DD-RSH-CAM gives Ti-site Sc (Sc_Ti) in rutile (titania) a magnitude of the Sc displacement from its lattice site for defect charge +1 of 0.15 Å.